Calculated properties

r²SCAN run on Zn₄SeS₃ (P4̄3m, cubic), Cr atom occupying a Zn lattice site (Cr_Zn), an ordered alloy finished: minimum Cr–S interatomic distance in charge state +1 = 2.32 Å, off-center displacement of Cr (charge state +1) = 0.13 Å, minimum Cr–S interatomic distance in charge state 0 = 2.38 Å, off-center displacement of Cr (charge state 0) = 0.11 Å, minimum Cr–S interatomic distance in charge state -1 = 2.41 Å, off-center displacement of Cr (charge state -1) = 0.22 Å